First-principles data

Within r²SCAN, an O atom (bonded to 4 In; to 3 In without the defect; 3.64 Å from the defect) at interstitial H (charge +1; as a hydroxyl; nearest metals In at 2.6 Å, In at 2.7 Å, In at 2.7 Å, Zn at 2.9 Å and Ga at 2.9 Å) in amorphous phase of In-Ga-Zn-O with 5:1:6 cation stoichiometry (remark: such values missed their lab check; a learned potential made the glass; includes a lasting rearrangement of the glass; the sign means little, as η is near 1) is found to have a ¹⁷O NMR quadrupolar coupling parameter C_Q of 2.47 MHz and an asymmetry η_Q of the quadrupole coupling tensor of 0.99.
Within r²SCAN, an O atom (bonded to 3 In and 1 Zn; 3.15 Å from the defect) at an O vacancy holding one H (charge +1; as H on metal; the missing O was bonded to 2 In, 1 Ga and 1 Zn; nearest metals Ga at 1.7 Å, In at 2.2 Å, In at 2.5 Å, Zn at 2.5 Å and Ga at 3.2 Å) in amorphous phase of In-Ga-Zn-O with 2:1:3 cation stoichiometry (remark: such values missed their lab check; a learned potential made the glass) is found to have a ¹⁷O NMR quadrupolar coupling parameter C_Q of 2.47 MHz and an asymmetry η_Q of the quadrupole coupling tensor of 0.75.
Within r²SCAN, an O atom (bonded to 1 In and 2 Ga; 3.67 Å from the defect) at an O vacancy holding one H (charge -1; as H on metal; the missing O was bonded to 1 In and 2 Ga; nearest metals In at 1.8 Å, Ga at 1.8 Å, Ga at 2.4 Å, Zn at 2.8 Å and In at 2.9 Å) in amorphous In-Ga-Zn oxide (In:Ga:Zn = 2:3:1) (remark: such values missed their lab check; a learned potential made the glass; metals trap two of the electrons, and in HSE06 such forms are almost never as stable as charge +1) is found to have a ¹⁷O NMR quadrupolar coupling parameter C_Q of 4.32 MHz and an asymmetry η_Q of the quadrupole coupling tensor of 0.49.
Within HSE06 on r2SCAN geometries, an O atom (bonded to 2 In and 2 Zn; 2.94 Å from the defect) at interstitial H (charge +1; as a hydroxyl; nearest metals Zn at 2.4 Å, Zn at 2.5 Å, Zn at 2.5 Å, In at 2.6 Å and Zn at 2.6 Å) in non-crystalline In-Zn oxide of metal composition In:Zn = 1:2 (remark: such values missed their lab check; a learned potential made the glass) is found to have a ¹⁷O NMR quadrupolar coupling parameter C_Q of 2.06 MHz.
Within r²SCAN, an O atom (bonded to 2 In and 1 Ga; 3.05 Å from the defect) at an O vacancy holding two H (charge +2; as one H on metal and a hydroxyl; the missing O was bonded to 2 In and 2 Ga; nearest metals Ga at 1.9 Å, In at 2.2 Å, In at 2.3 Å, Ga at 3.3 Å and Ga at 3.5 Å) in non-crystalline In-Ga oxide of metal composition In:Ga = 2:1 (remark: such values missed their lab check; a learned potential made the glass) is found to have a ¹⁷O NMR quadrupolar coupling parameter C_Q of -4.30 MHz and an asymmetry η_Q of the quadrupole coupling tensor of 0.65.
An O atom (bonded to 3 In and 1 Zn; 3.25 Å from the defect) at an O vacancy with one H 2.6 Å away (charge -1; as H on metal; the missing O was bonded to 2 In and 1 Zn; the metals nearest to the vacant site are In at 1.5 Å, In at 1.9 Å, Zn at 3.3 Å, Zn at 3.4 Å and Zn at 3.5 Å) in amorphous InGaZnO4 of low density (5.53 g/cm³) was studied in LAK on r2SCAN geometries (remark: such values missed their lab check; a learned potential made the glass; the structure isn't a minimum in HSE06; metals trap two of the electrons, and in HSE06 such forms are almost never as stable as charge +1), where its ¹⁷O NMR quadrupolar coupling parameter C_Q equals -1.24 MHz.
An O atom (bonded to 3 Ga at 1.87 to 2.04 Å) in non-crystalline In-Ga oxide of metal composition In:Ga = 1:2 (quenched, defect-free, sample ID 4) was studied in r2SCAN with semicore states (remark: such values missed their lab check; a learned potential made the glass), where its ¹⁷O NMR quadrupolar coupling parameter C_Q equals 6.07 MHz.
Within LAK on r2SCAN geometries, an O atom (bonded to 3 In and 1 Zn at 2.05 to 2.26 Å) in non-crystalline In-Zn oxide of metal composition In:Zn = 2:1 (quenched, defect-free, sample ID 7) (remark: such values missed their lab check; a learned potential made the glass) is found to have a ¹⁷O NMR quadrupolar coupling parameter C_Q of 3.37 MHz.
Within LAK on r2SCAN geometries, an O atom (bonded to 3 In and 1 Zn; 3.37 Å from the defect) at an O vacancy (charge 0; the missing O was bonded to 1 Ga and 3 Zn; nearest metals Zn at 1.6 Å, Ga at 1.7 Å, Zn at 2.3 Å, Zn at 2.5 Å and In at 3.2 Å) in amorphous phase of In-Ga-Zn-O with 3:2:1 cation stoichiometry (remark: such values missed their lab check; a learned potential made the glass) is found to have a ¹⁷O NMR quadrupolar coupling parameter C_Q of -2.19 MHz.
An O atom (bonded to 3 In; 3.54 Å from the defect) at an O vacancy holding one H (charge +1; as H on metal; the missing O was bonded to 2 In and 2 Zn; nearest metals Zn at 1.9 Å, In at 2.2 Å, In at 2.3 Å, Zn at 2.7 Å and In at 3.8 Å) in non-crystalline In-Zn oxide of metal composition In:Zn = 5:1 was studied in LAK on r2SCAN geometries (remark: such values missed their lab check; a learned potential made the glass), where its ¹⁷O NMR quadrupolar coupling parameter C_Q equals 2.67 MHz.
Within LAK on r2SCAN geometries, an O atom (bonded to 2 Ga and 1 Zn; 2.85 Å from the defect) at interstitial H (charge -1; as H on metal; nearest metals Zn at 1.7 Å, Zn at 1.7 Å, Ga at 2.5 Å, Ga at 3.1 Å and Ga at 3.3 Å) in non-crystalline Ga-Zn oxide of metal composition Ga:Zn = 2:1 (remark: such values missed their lab check; a learned potential made the glass; usually not the lowest form at this charge; includes a lasting rearrangement of the glass) is found to have a ¹⁷O NMR quadrupolar coupling parameter C_Q of 5.49 MHz.
An O atom (bonded to 2 In and 2 Zn; 3.30 Å from the defect) at an O vacancy with one H 4.1 Å away (charge -1; as H on metal; the missing O was bonded to 2 In and 2 Zn; the metals nearest to the vacant site are Zn at 1.6 Å, In at 1.8 Å, In at 2.5 Å, In at 3.1 Å and Zn at 3.3 Å) in non-crystalline In-Zn oxide of metal composition In:Zn = 1:1 was studied in HSE06 on r2SCAN geometries (remark: such values missed their lab check; a learned potential made the glass; metals trap two of the electrons, and in HSE06 such forms are almost never as stable as charge +1), where its ¹⁷O NMR quadrupolar coupling parameter C_Q equals -2.29 MHz.
An O atom (neighbours Ga at 1.83 Å (which has 4 O), Zn at 1.96 Å (3 O), In at 2.09 Å (5 O); 2.73 Å from the defect) at interstitial H (charge -1; as H on metal; nearest metals Zn at 1.6 Å, In at 1.9 Å, In at 3.0 Å, In at 3.4 Å and In at 3.5 Å) in amorphous phase of In-Ga-Zn-O with 3:1:1 cation stoichiometry was studied in HSE06 on r2SCAN geometries (remark: such values missed their lab check; a learned potential made the glass; usually not the lowest form at this charge; the sign means little, as η is near 1), where its ¹⁷O NMR quadrupolar coupling parameter C_Q equals 4.53 MHz and its asymmetry η_Q of the quadrupole coupling tensor equals 0.90.
Within r²SCAN, an O atom (bonded to 3 In; 3.39 Å from the defect) at an O vacancy with one H 3.2 Å away (charge -1; as H on metal; the missing O was bonded to 2 In, 1 Ga and 1 Zn; the metals nearest to the vacant site are Ga at 1.5 Å, In at 1.9 Å, In at 2.1 Å, Ga at 3.7 Å and In at 3.8 Å) in amorphous phase of In-Ga-Zn-O with 4:1:1 cation stoichiometry (remark: such values missed their lab check; a learned potential made the glass; it may ionize in a larger cell; metals trap two of the electrons, and in HSE06 such forms are almost never as stable as charge +1; includes a lasting rearrangement of the glass) is found to have a ¹⁷O NMR quadrupolar coupling parameter C_Q of 5.32 MHz and an asymmetry η_Q of the quadrupole coupling tensor of 0.55.
Within r²SCAN, an O atom (bonded to 1 In and 3 Zn; 2.73 Å from the defect) at an O vacancy holding one H (charge -1; as H on metal; the missing O was bonded to 1 In and 3 Zn; nearest metals Zn at 1.7 Å, Zn at 1.9 Å, Zn at 2.0 Å, In at 2.4 Å and Zn at 3.6 Å) in amorphous phase of In-Ga-Zn-O with 1:1:4 cation stoichiometry (remark: such values missed their lab check; a learned potential made the glass; it may ionize in a larger cell; metals trap two of the electrons, and in HSE06 such forms are almost never as stable as charge +1; includes a lasting rearrangement of the glass) is found to have a ¹⁷O NMR quadrupolar coupling parameter C_Q of 3.88 MHz and an asymmetry η_Q of the quadrupole coupling tensor of 0.28.
An O atom (bonded to 3 Ga at 1.84 to 1.98 Å) in non-crystalline Ga-Zn oxide of metal composition Ga:Zn = 1:1 (quenched, defect-free, sample ID 4) was studied in LAK on r2SCAN geometries (remark: such values missed their lab check; a learned potential made the glass), where its ¹⁷O NMR quadrupolar coupling parameter C_Q equals 4.72 MHz.
Within r²SCAN, an O atom (bonded to 1 Ga and 2 Zn; to 1 Ga and 3 Zn without the defect; 2.75 Å from the defect) at an O vacancy with one H 3.7 Å away (charge -1; as H on metal; the missing O was bonded to 1 Ga and 3 Zn; the metals nearest to the vacant site are Ga at 1.3 Å, Ga at 1.7 Å, Zn at 2.3 Å, Zn at 3.3 Å and Zn at 3.4 Å) in amorphous phase of In-Ga-Zn-O with 1:3:6 cation stoichiometry (remark: such values missed their lab check; a learned potential made the glass; metals trap two of the electrons, and in HSE06 such forms are almost never as stable as charge +1) is found to have a ¹⁷O NMR quadrupolar coupling parameter C_Q of 5.88 MHz and an asymmetry η_Q of the quadrupole coupling tensor of 0.40.
An O atom (bonded to 3 Ga at 1.84 to 1.88 Å) in non-crystalline In-Ga oxide of metal composition In:Ga = 1:5 (quenched, defect-free, sample ID 5) was studied in r2SCAN with semicore states (remark: such values missed their lab check; a learned potential made the glass), where its ¹⁷O NMR quadrupolar coupling parameter C_Q equals 4.73 MHz.
An O atom (bonded to 1 In and 2 Ga; 3.07 Å from the defect) at interstitial H (charge -1; as H on metal; nearest metals Ga at 1.6 Å, Ga at 1.8 Å, Ga at 2.8 Å, In at 3.0 Å and Ga at 3.2 Å) in amorphous phase of In-Ga-Zn-O with 1:2:1 cation stoichiometry was studied in r²SCAN (remark: such values missed their lab check; a learned potential made the glass; usually not the lowest form at this charge), where its ¹⁷O NMR quadrupolar coupling parameter C_Q equals 3.96 MHz and its asymmetry η_Q of the quadrupole coupling tensor equals 0.64.
An O atom (bonded to 2 In and 1 Ga; 2.53 Å from the defect) at interstitial H (charge -1; as H on metal; nearest metals In at 1.7 Å, Ga at 2.7 Å, In at 2.8 Å, Ga at 2.8 Å and Ga at 3.4 Å) in amorphous In-Ga oxide (In:Ga = 1:1) was studied in r²SCAN (remark: such values missed their lab check; a learned potential made the glass; usually not the lowest form at this charge), where its ¹⁷O NMR quadrupolar coupling parameter C_Q equals 5.25 MHz and its asymmetry η_Q of the quadrupole coupling tensor equals 0.80.
An O atom (bonded to 2 Ga and 1 Zn; 2.61 Å from the defect) at interstitial H (charge -1; as H on metal; nearest metals Ga at 1.6 Å, Zn at 1.9 Å, Ga at 3.0 Å, Ga at 3.2 Å and Ga at 3.2 Å) in non-crystalline Ga-Zn oxide of metal composition Ga:Zn = 5:1 was studied in HSE06 on r2SCAN geometries (remark: such values missed their lab check; a learned potential made the glass; usually not the lowest form at this charge), where its ¹⁷O NMR quadrupolar coupling parameter C_Q equals 4.95 MHz.
Within r²SCAN, an O atom (bonded to 2 Ga and 2 Zn; 3.32 Å from the defect) at an O vacancy holding one H (charge -1; as H on metal; the missing O was bonded to 2 Ga and 1 Zn; nearest metals Zn at 1.8 Å, Ga at 1.9 Å, Ga at 2.1 Å, Zn at 2.7 Å and Ga at 3.4 Å) in non-crystalline Ga-Zn oxide of metal composition Ga:Zn = 1:2 (remark: such values missed their lab check; a learned potential made the glass; metals trap two of the electrons, and in HSE06 such forms are almost never as stable as charge +1) is found to have a ¹⁷O NMR quadrupolar coupling parameter C_Q of -1.60 MHz and an asymmetry η_Q of the quadrupole coupling tensor of 0.42.
Within r2SCAN with semicore states, an O atom (bonded to 3 In and 1 Zn at 1.94 to 2.55 Å) in non-crystalline In-Zn oxide of metal composition In:Zn = 1:5 (quenched, defect-free, sample ID 3) (remark: such values missed their lab check; a learned potential made the glass) is found to have a ¹⁷O NMR quadrupolar coupling parameter C_Q of 3.17 MHz.
An O atom (bonded to 3 Ga; 2.44 Å from the defect) at interstitial H (charge -1; as a hydroxyl; nearest metals Ga at 2.4 Å, Ga at 2.5 Å, Ga at 2.6 Å, Ga at 2.6 Å and Ga at 2.9 Å) in amorphous form of Ga2O3 was studied in r²SCAN (remark: such values missed their lab check; a learned potential made the glass; metals trap two of the electrons; includes a lasting rearrangement of the glass), where its ¹⁷O NMR quadrupolar coupling parameter C_Q equals 5.88 MHz and its asymmetry η_Q of the quadrupole coupling tensor equals 0.33.
Within LAK on r2SCAN geometries, an O atom (bonded to 3 In and 1 Ga; to 2 In and 2 Ga without the defect; 3.57 Å from the defect) at an O vacancy (charge +2; the missing O was bonded to 2 In, 1 Ga and 1 Zn; nearest metals In at 1.9 Å, Ga at 2.0 Å, In at 2.6 Å, In at 2.9 Å and Zn at 3.2 Å) in amorphous phase of In-Ga-Zn-O with 3:1:2 cation stoichiometry (remark: such values missed their lab check; a learned potential made the glass; includes a lasting rearrangement of the glass) is found to have a ¹⁷O NMR quadrupolar coupling parameter C_Q of 2.16 MHz.
Within LAK on r2SCAN geometries, an O atom (bonded to 3 Ga and 1 Zn; to 1 In and 2 Ga without the defect; 2.60 Å from the defect) at interstitial H (charge -1; as H on metal; nearest metals In at 1.8 Å, Ga at 2.2 Å, Ga at 2.5 Å, Ga at 2.7 Å and In at 2.8 Å) in amorphous phase of In-Ga-Zn-O with 1:4:1 cation stoichiometry (remark: such values missed their lab check; a learned potential made the glass; usually not the lowest form at this charge; includes a lasting rearrangement of the glass) is found to have a ¹⁷O NMR quadrupolar coupling parameter C_Q of -3.17 MHz.
An O atom (bonded to 1 In, 1 Ga and 2 Zn; 3.17 Å from the defect) at an O vacancy holding one H (charge -1; as H on metal; the missing O was bonded to 2 In and 2 Zn; nearest metals Zn at 1.7 Å, Zn at 2.0 Å, In at 2.3 Å, In at 2.4 Å and Ga at 3.5 Å) in amorphous phase of In-Ga-Zn-O with 5:1:3 cation stoichiometry was studied in r²SCAN (remark: such values missed their lab check; a learned potential made the glass; it may ionize in a larger cell; metals trap two of the electrons, and in HSE06 such forms are almost never as stable as charge +1), where its ¹⁷O NMR quadrupolar coupling parameter C_Q equals -2.29 MHz and its asymmetry η_Q of the quadrupole coupling tensor equals 0.89.
An O atom (bonded to 2 In and 1 Zn; to 3 In and 1 Zn without the defect; 3.00 Å from the defect) at an O vacancy with one H 2.8 Å away (charge -1; as H on metal; the missing O was bonded to 3 In; the metals nearest to the vacant site are In at 1.9 Å, In at 2.0 Å, In at 2.5 Å, In at 3.1 Å and In at 3.2 Å) in amorphous phase of In-Ga-Zn-O with 4:2:3 cation stoichiometry was studied in HSE06 on r2SCAN geometries (remark: such values missed their lab check; a learned potential made the glass; metals trap two of the electrons, and in HSE06 such forms are almost never as stable as charge +1; the sign means little, as η is near 1), where its ¹⁷O NMR quadrupolar coupling parameter C_Q equals -3.16 MHz.
An O atom (bonded to 4 Zn; 3.89 Å from the defect) at an O vacancy holding two H (charge 0; as two H on metals; the missing O was bonded to 1 In and 3 Zn; nearest metals In at 2.0 Å, Zn at 2.1 Å, Zn at 2.1 Å, Zn at 2.3 Å and In at 3.3 Å) in non-crystalline In-Zn oxide of metal composition In:Zn = 1:3 was studied in LAK on r2SCAN geometries (remark: such values missed their lab check; a learned potential made the glass), where its ¹⁷O NMR quadrupolar coupling parameter C_Q equals 3.35 MHz.
An O atom (bonded to 2 Ga and 1 Zn at 1.84 to 2.10 Å) in amorphous phase of In-Ga-Zn-O with 1:3:2 cation stoichiometry (quenched, defect-free, sample ID 8) was studied in LAK on r2SCAN geometries (remark: such values missed their lab check; a learned potential made the glass), where its ¹⁷O NMR quadrupolar coupling parameter C_Q equals 3.29 MHz.